DFT results

one N2 molecule on suspended monolayer h-BN containing a four-atom pore of one N and its three neighbours, edged by 6 atoms each terminated with one H was studied in r2SCAN+rVV10, where its zero-point correction to the energy relative to the free gas (at the transition state for passing through) equals 0.054 eV.